Computed values

Formula  Symmetry  Theory  Formation energy [eV/atom]
tetragonal TaPd2Cu  No. 139  r2SCAN  -0.32
La8Ir3Te4Se  R-3m  r2SCAN+rVV10  -1.49
YMo2  Fd-3m  r2SCAN  0.16
tetragonal Fe2Co4Zn2C  No. 139  r2SCAN  0.02
C10H12F6O6  P21  r2SCAN+rVV10  -0.85
orthorhombic Na5CuF8  No. 65  r2SCAN  -2.62
Cu6ZnGa2  C2/m  r2SCAN  -0.08
trigonal Rb2PaCl6  No. 164  r2SCAN+rVV10  -2.37
monoclinic Sr2Ca2Mn3TiO12  No. 6  r2SCAN+U  -2.75
orthorhombic V2Rh3Pd3  No. 47  r2SCAN  -0.28
trigonal Mg2Ti4O9  No. 165  r2SCAN+U  -3.19
trigonal Ni2Pt3Ag  No. 164  r2SCAN  -0.09
orthorhombic Y3Mg2RhIr2Sn  No. 38  r2SCAN  -0.76
monoclinic La6Se5  No. 12  r2SCAN+rVV10  -2.02
trigonal CsLiSnBr6  No. 149  r2SCAN+rVV10  -1.26
monoclinic HfNbS4  No. 12  r2SCAN+rVV10  -1.45
Ta2FePtSn2  I-42d  r2SCAN  -0.31
orthorhombic Gd8CrTe13Cl  No. 36  r2SCAN+rVV10  -1.59
orthorhombic La3SbSe2  No. 71  r2SCAN+rVV10  -2.02
tetragonal TaRhAu2  No. 119  r2SCAN  -0.22
orthorhombic La3Pd  No. 62  r2SCAN  -0.44
monoclinic Ca2AgGaN  No. 11  r2SCAN  -0.62
tetragonal DyRhIn5  No. 123  r2SCAN  -0.55
monoclinic RbCaMnBr5  No. 15  r2SCAN+U+rVV10  -1.81